PBEsol run on hexagonal RbBrF2 (P63/mmc) finished: C44 = -0.98 GPa
PBEsol run on cubic ScNiSn (F-43m) finished: C44 = 36.55 GPa, Drude ħω_p (rms average over x, y and z) = 4.014 eV, bulk resistivity × MFP, directional mean = 10.77 10⁻¹⁶ Ω m², νH = 0.312, longitudinal sound velocity vl (polycrystalline) = 5.039 km/s, aggregate shear-wave velocity VS = 2.632 km/s